First-principles data

formula & space group & case & method & remark & result \\
\hline
water molecule taken up intact or as two OH groups by an amorphous oxide of indium, gallium and zinc in the atomic ratio 1:4:1 & - & sites beside voids, averaged & HSE06 (relaxed in HSE06) & a learned potential made the glass; not checked against measurements, and a related check on crystals missed & E(2 OH) − E(intact molecule) -0.30 eV \\
bare Ta(110) & - & ordered monolayer of the phosphonic acid C6H2F5O3P (R-PO(OH)2 → RPO3H* + ½ H2, R = pentafluorophenyl), 3.26 molecules per nm², 2 per cell & optB88-vdW on rev-vdW-DF2 geometries & not checked against measurements & energy change per molecule on reaction of the gas with the uncoated surface (negative if energy is released) -3.86 eV \\
Ga-Zn-O in the amorphous phase (Ga:Zn at. ratio 1:2) & - & O atom (neighbours Ga at 1.86 Å (which has 4 O), Ga at 1.88 Å (4 O), Zn at 2.02 Å (4 O); 3.78 Å from the defect) at an O vacancy (charge 0; the missing O was bonded to 1 Ga and 2 Zn; nearest metals Zn at 1.4 Å, Ga at 1.5 Å, Zn at 2.2 Å, Ga at 3.2 Å and Ga at 3.5 Å), convolved with a 1 eV broadening function, energies calibrated on the observed peak of ZnO & r2SCAN with a full core hole & such values missed their lab check; a learned potential made the glass & oxygen K-edge photoabsorption onset (defined by σ reaching 0.25 Mb) 532.71 eV; O K-edge XAS intensity-weighted average energy (IWAE, 528–548 eV) 538.66 eV; oxygen K-edge absorption peak energy (1st of 2 peaks) 534.3 eV; O K-edge NEXAFS peak energy (2nd peak out of 2) 545.8 eV \\
HZO (HfZrO4) & Pc & (C_O–N_O) defect complex, polar orthorhombic phase, Hf and Zr in alternate (001) planes, charge +3, at a 4-fold site of O and a 3-fold site of O, C1 symmetry, local vibrational mode: the highest of 3, shared by the defect's C and N & RPBE at r2SCAN's lattice & its lab check passed, but had no case like this; the structure may be metastable in r2SCAN & harmonic frequency 1389 1/cm \\
Ga-Zn-O in the amorphous phase (Ga:Zn at. ratio 5:1) & - & O atom (bonded to 2 Ga and 1 Zn; 2.47 Å from the defect) at an O vacancy holding one H (charge -1; as H on metal; the missing O was bonded to 2 Ga and 1 Zn; nearest metals Ga at 1.6 Å, Ga at 1.6 Å, Zn at 2.3 Å, Ga at 2.9 Å and Ga at 3.1 Å) & LAK on r2SCAN geometries & such values missed their lab check; a learned potential made the glass; metals trap two of the electrons & ¹⁷O quadrupole coupling constant (C_Q) 5.35 MHz \\
one Cl atom on free-standing monolayer 1H-MoS2 with two S vacancies, one in each face and as close as they can be & - & where it lands & HSE06-D3(BJ) on r2SCAN+rVV10 geometries & - & total magnetization 1 μ_B; magnitude of the largest atomic moment opposing the main one, in its PAW sphere 0.28 μ_B; largest magnitude among the atomic moments, PAW sphere 0.62 μ_B; calculated E_g at Γ (79-atom periodic sheet) 1.26 eV \\
bare GaAs (110) substrate & - & O atom (bonded to 2 H, and to Ga of the surface) of intact adsorbed H2O, surface coverage 0.74 nm⁻² & PBEsol ΔSCF on r2SCAN+rVV10 geometries & not checked against measurements & O 1s CLS relative to O coordinated to 2 H in an isolated H2O molecule -1.49 eV \\
surface reaction WO2Cl2_ad → WOCl2_ad + O_ad on Si-terminated WSi2(112) (tetragonal phase) in the presence of 18.5 coadsorbed W per nm² & - & periodic surface cell of 1.24 square nanometres & rev-vdW-DF2 & this method missed its lab check on clean surfaces' barriers; the surface itself rearranges; an adsorbed state may be short-lived; it may split as it lands; the barrier may be too high, as the path starts above the reactants' lowest state; the layer is metastable; only an estimate, as no saddle converged; further bonds break past the saddle & forward activation barrier from the adsorbed reactant 1.18 eV \\
gas-phase conversion of NiCl2 to NiBrCl via protonolysis by HBr with release of HCl & - & - & transition-state theory with Eckart tunneling on ωB97M-V//ωB97X-D3(BJ) & this method missed its lab check on rates; overstated, as the saddle lies below the reactants & base-10 logarithm of the limiting high-pressure rate constant k_∞ in cm³ molecule⁻¹ s⁻¹ at 100 °C -9.7; base-10 logarithm of the limiting high-pressure rate constant k_∞ in cm³ molecule⁻¹ s⁻¹ at 200 °C -9.9; base-10 logarithm of the limiting high-pressure rate constant k_∞ in cm³ molecule⁻¹ s⁻¹ at 300 °C -10.1; base-10 logarithm of the limiting high-pressure rate constant k_∞ in cm³ molecule⁻¹ s⁻¹ at 400 °C -10.3 \\
gaseous TiOI & - & name: iodooxotitanium & binary-encounter-Bethe (BEB) theory on G0W0 levels//ωB97X-D3(BJ) & not checked against measurements & total ionization cross section at an incident electron energy of 70 eV 11.1 Å²; total ionization cross section at an incident electron energy of 100 eV 10.6 Å²; total ionization cross section at an incident electron energy of 200 eV 8.28 Å²; total ionization cross section at an incident electron energy of 500 eV 4.84 Å²; total ionization cross section at an incident electron energy of 1000 eV 2.94 Å² \\
F-covered Nb(110) at a coverage of 4.3 F atoms/nm², starting from the clean surface & - & reaction 1/2 F2(g) → F(surface), in-plane supercell area: 0.92 nm2 & r2SCAN+rVV10 & this method missed its lab check & mean energy change of the reaction on going from zero to this coverage -5.14 eV; average reaction energy from 3.3 per nm² to this coverage -5.13 eV \\
(101)-oriented α-cristobalite SiO2 with a single-silanol surface concentration of 4.9 × 10¹⁴ cm⁻² & - & C atom (in C2H6OSSb; bonded to 2 H, O and C) of the adsorbed product of the step O-Sb(OEt)2* + H2S → O-Sb(OEt)(SH)* + EtOH (earlier: Sb(OEt)3 binds at O-H and loses OEt as EtOH), surface coverage 0.61 nm⁻² & PBEsol ΔSCF on r2SCAN+rVV10 geometries & not checked against measurements; the product may have lower forms; less sure, as electrons probably drifted into a level that the hole pulls down & core-level C 1s binding-energy shift (relative to C bonded to 2 H, O and C in gaseous Sb(OEt)3) 0.25 eV \\